Computed values

When the point defect Na_{i} in quartz (silicon dioxide) (P3221, #154) (charge 0, spin 1/2, about C1 symmetry, nucleus: O with 2 Si at 1.60 to 1.72 Å and 1 Na at 2.18 Å, 1.72 Å from the atom with the most spin) is calculated with DD-PBE0 on HSE06 geometries (remark: this charge is never the stable one), the Fermi contact hyperfine coupling a_iso of ¹⁷O is -28.5 MHz, the ¹⁷O anisotropic HFCC A_aniso (A∥ = A_iso + 2A_aniso) is -2.57 MHz, the electric quadrupole interaction constant eQV_zz/h of O-17 is -5.89 MHz and the N↑ − N↓ in the atom's Voronoi cell is 0.021 electrons.

We ran PBEsol on HSE06 geometries on interstitial Ni in monoclinic HfO2 (P21/c) (charge +1, spin 1/2, about Ci symmetry, nucleus: O with 4 Hf at 2.14 to 2.28 Å, 2.68 Å from the atom with the most spin, mean of 2 alike) and found that its Fermi contact hyperfine coupling a_iso of ¹⁷O is 2.94 MHz, its ¹⁷O anisotropic HFCC A_aniso (A∥ = A_iso + 2A_aniso) is -0.26 MHz, its electric quadrupole interaction constant eQV_zz/h of O-17 is -0.88 MHz and its N↑ − N↓ in the atom's Voronoi cell is -0.004 electrons.

When the point defect V_{O} in θ-aluminium oxide (C2/m, #12) (charge +1, spin 1/2, on the O site with 3 Al at a mean 1.83 Å, about Cs symmetry, nucleus: O with 3 Al at 1.74 to 1.89 Å, 1.74 Å from the atom with the most spin, mean of 2 alike) is calculated with r2SCAN on HSE06 geometries (remark: this charge is never the stable one; in a test radical the isotropic part was over 25% off the all-electron value), the Fermi contact hyperfine coupling a_iso of ¹⁷O is -29.8 MHz and the ¹⁷O anisotropic HFCC A_aniso (A∥ = A_iso + 2A_aniso) is -6.36 MHz.